Q: What does PBEsol give for pyrochlore La2Ti2O7 (Fd-3m) (+2% biaxial strain in the (001) plane) (remark: without LO-TO splitting)?
A: The highest optical phonon frequency at Γ is 704 cm^-1.

Q: What does PBEsol give for cobalt(II) selenide (P63/mmc, hexagonal)?
A: The mean density of states in a window of roughly ±0.4 eV centred on EF is 0.923 states/eV per atom.

Q: What does PBEsol give for In3GaAl2Sb6 (Cm, monoclinic) (-2.4% uniaxial strain along [100])?
A: The a is 14.51 Å, the b-axis length is 4.501 Å, the cell parameter along the c axis is 12.71 Å, the D_calc is 5.282 g/cc, the average nearest-neighbour interatomic distance is 2.685 Å and the shortest In nearest-neighbour distance is 2.771 Å.

Q: What does PBEsol give for HfTaC2 (R-3m, rhombohedral)?
A: The formation energy per atom is -0.88 eV per atom.